r2SCAN+D3(BJ) gives Ga8Te5Se3 [Pm] a formation enthalpy of -0.50 eV atom⁻¹. r²SCAN gives a neutral vacancy on the Si sublattice (next to 1 Ni, 3 Si and 3 Ti) in TiNi2Si6 [P-3m1] (36-atom host supercell) a mean radial displacement of the defect's first coordination shell (positive outward) of 0.009 Å and a maximum atomic displacement in the host lattice of 0.089 Å. GW (G0W0 from r2SCAN) predicts that Hf4ZrSe10 [C2/m] has a calculated min. direct gap of 1.628 eV. GGA-PBEsol gives Pb incorporated on the Ca sublattice in BaCaS2 [P6_3/mmc] (1 of 8 replaced) a ΔE_sub of 3.29 eV. HSE predicts that Sn incorporated on the Ga sublattice (site 2 of 2) in Ga2AlB2As5 [R3m] (1 of 6 replaced) has a calculated largest eigenvalue gap in the neighborhood of the Fermi level of 0.637 eV and a calculated energy of the lowest unoccupied state relative to the highest occupied state of 0.000 eV. r2SCAN+SOC predicts that In6Al5GeP10Sb2 [Cm] (far pair) has a D(E) averaged from about 0.4 eV below to about 0.4 eV above EF of 0.110 states/eV per atom. WC predicts that Ti2Os3RuSi2 [Pn-3m] (remark: doubtful: it includes the strain energy of another functional's geometry) has an E_mix (ref. TiRu2Si and TiOs2Si, both Fm-3m) of 1.217 meV atom⁻¹. HSE predicts that the (001) surface of OsGa2 [Fddd] (4.3 Å film) (remark: doubtful: it includes the strain energy of another functional's geometry) has a surface energy σ of 2.00 J/m^2. HSE gives As incorporated on the S sublattice (site 1 of 2) in Zn4S2SeTe [Pm] (biaxially strained by -2.4% in the (001) plane ({10-10} in parent hexagonal indices), 1 out of 8 replaced) a calculated largest eigenvalue gap in the neighborhood of the Fermi level of 1.809 eV and a calculated energy of the lowest unoccupied state relative to the highest occupied state of 0.000 eV. DD-r2SCANH predicts that Ti incorporated on the Ag sublattice in chalcopyrite silver gallium sulfide [I-42d] (1 of 8 replaced) (remark: doubtful: the moment doesn't fit the electron count, so bands are partly filled on this k-mesh) has a calculated largest eigenvalue gap in the neighborhood of the Fermi level of 1.033 eV, a calculated energy of the lowest unoccupied state relative to the highest occupied state of 0.000 eV, a total spin moment ms of the cell of 2.75 μB and a maximum site-projected spin moment of 1.643 μB. Experiment gives undoped AgGaS2 (I-42d) a band gap of 2.62 eV (298 K). PET-OMat-S (machine-learned potential) gives Sc4CoNi3 [P4/mmm] a volume of 15.7 Å3/atom. HSE predicts that the (100) surface of CoPtPdNi [I-4m2] (5.6 Å film) has a work function of 4.56 eV. OFR2 gives Sn incorporated on the Ga sublattice in Sc3GaO [P6_3/mmc] (1 of 6 replaced) (remark: doubtful: it includes the strain energy of another functional's geometry) a ΔE_sub of -0.34 eV. r2SCAN+rVV10 gives a neutral native Ca interstitial in Ca8PdAu5 [I-4] (vs. pure elements, 28 atoms/cell) (remark: doubtful: it includes the strain energy of another functional's geometry) a defect formation enthalpy ΔHf of 1.08 eV. HSE predicts that La5P4Sb [C2/m] has a D(E) averaged from about 0.2 eV below to about 0.2 eV above EF of 0.047 states/eV per atom. r2SCAN+rVV10 predicts that Hg incorporated on the Al sublattice in B3 aluminum antimonide (1 of 27 replaced) has a ΔE_sub of 1.32 eV. r²SCAN predicts that the yttrium tantalate (110) surface [I4_1md] (thickness t = 4.9 Å) has a CBM depth below vacuum of 3.01 eV. HSE gives a neutral Se vacancy (site 2 of 6) in Cd4SSe3 [Pm] (32-atom cell) a mean radial displacement of the defect's first coordination shell (positive outward) of -0.262 Å and a maximum atomic displacement in the host lattice of 0.743 Å. HSE gives a neutral vacancy on the Si sublattice (next to 9 Mo and 1 Ni) in Mo9NiSi6 [C2] (vs. pure elements, 32 atoms/cell) (remark: doubtful: it includes the strain energy of another functional's geometry) a defect formation enthalpy ΔHf of 3.47 eV. HSE gives V2TiO5 [Cmcm] an a-axis length of 3.723 Å, a length of lattice vector b of 9.912 Å, a c-axis lattice parameter of 9.830 Å, a density ρ of 4.207 g cm⁻³, an average nearest-neighbour interatomic distance of 1.918 Å and a smallest interatomic separation of 1.857 Å. Experiment gives V2TiO5 (berdesinskiite, C2/c) a density of 4.536 g/cm³ (from X-ray cell). PET-OMat-S (machine-learned potential) predicts that Al8SiCN4S2 [Amm2] has a formation enthalpy of -0.72 eV atom⁻¹. GGA-PBEsol gives HfZr2O [C2/c] a volume of 17.2 Å3/atom. MACE-MPA-0+D3(BJ) (machine-learned potential) gives Sc2Bi2Sb2Te9 [Cm] a Voigt–Reuss–Hill shear modulus of 18.53 GPa, a modulus of elasticity (Hill average) of 46.14 GPa and a ν_VRH of 0.245. r²SCAN predicts that Ti3Pt [Pm-3n] has a ν_VRH of 0.346, an aggregate compressional wave velocity VP of 5.267 km s⁻¹, a vt (polycrystal) of 2.553 km s⁻¹ and a Debye characteristic temperature from elastic data of 340.1 K.